Computed values

[HSE06 (partly with r²SCAN force constants) + T-matrix and Boltzmann transport] 4H-SiC [P63mc], Pb on Si's site, 4H polytype, hexagonal (h) Si site, neutral, 1e20 defects/cm³, averaged over directions (remark: the same calculation in r2SCAN missed its lab check; from a small supercell, whose images affect the defect strongly): lattice thermal conductivity reduction at room temperature = 70 %, 300 K thermal resistivity rise due to defects = 4.9 m K/kW